Simulation summary

Q: What does r2SCAN+rVV10 give for an isolated Ru atom on Ir(111) precovered with 1/4 monolayer of S (remark: functionals disagree on its spin; the added element's arrangement is assumed)?
A: The shortest distance to an S atom at the transition state of the lowest-barrier hop is 2.16 Å, the h<sub>TS</sub> of the easiest hop (zero at the clean surface's outermost atom) is 0.25 Å, the Bader partial charge at the lowest-barrier hop's transition state is 0.43 e and the absolute Hirshfeld spin moment of the adatom at the saddle point of the easiest hop is 1.59 μ_B.

Task: estimate the transition-state theory on r2SCAN+rVV10 result for the reaction [C2H3O2]* + Ru(cymene)(chd) → [C2H3O2]Ru(cymene)* + chd (Ru(cymene)(chd) = (1,3-cyclohexadiene)(p-cymene)ruthenium) at a full inhibitor layer of acetic acid (bound by AcOH + OH* → C2H3O2* + H2O; 3.4 per nm²), less one molecule per cell, on a-SiO<sub>2</sub> (4.1 OH/nm²) (1.45 nm² periodic slab, gas held at 10 Pa) (remark: not checked against measurements; from a constrained structure, not a true saddle; one patch of a glass that a learned potential made; the slab has a lower form; the true top may be higher; with estimated vibrations).
Answer: log10 of the prefactor of the reaction from the adsorbed state in s⁻¹ at 250 °C 12.5 and log k (base 10, k in s⁻¹) for the surface reaction from the adsorbed state at 250 °C -17.4

Q: What does HSE06 give for the Cr<sub>Al</sub> defect in In<sub>3</sub>AlAs<sub>4</sub> (P-43m, No. 215) (alloy with ordered site occupancies) (remark: spin-orbit coupling matters here, and is left out; less sure for a partly filled d or f shell; this method missed its lab check)?
A: The (+/0) donor level above the valence band is 0.18 eV, the (+/0) donor level below the conduction band is 0.86 eV, the (0/-) acceptor level above the valence band is 0.66 eV and the (0/-) acceptor level below the conduction band is 0.38 eV.

Q: What does rev-vdW-DF2//r2SCAN+rVV10 give for an inhibitor layer of 1,3-dimethylimidazol-2-ylidene (bound by IMe → C5H7N2* + ½ H2) on clean molybdenum (110) surface (A = 1.54 nm² per cell) (remark: r2SCAN+rVV10 missed its lab check on layers' densities and losses)?
A: The saturation uptake per unit area, until sites run out or further molecules gain over 2.0 eV less than the first is 2.6 molecules per nm².